Computed values

Calculations on trigonal Cs3ErAs2O8 in P-3m1 with r²SCAN shifted to the HSE06 gap yield a refractive index for 589 nm light polarised normal to the c axis of 1.73 and a c-axis refractive index at 589 nm of 1.72.

With r2SCAN meta-GGA, we obtain for tetragonal Zn2Pt2Sr in P4/nmm a resistivity × MFP, worst axis of 38.4 ×10⁻¹⁶ Ω m².

With r2SCAN meta-GGA, we obtain for cubic GaRuCoZr in F-43m a mean atomic volume of 14.6 Å³/atom.

Calculations on CaMgCu2 in R-3m with r2SCAN meta-GGA yield a DOS(EF) of 0.45 per eV per atom.